RhAl3 [Pmmn, orthorhombic] | LDA (remark: doubtful: it includes the strain energy of another functional's geometry) | ΔH_f -0.58 eV atom⁻¹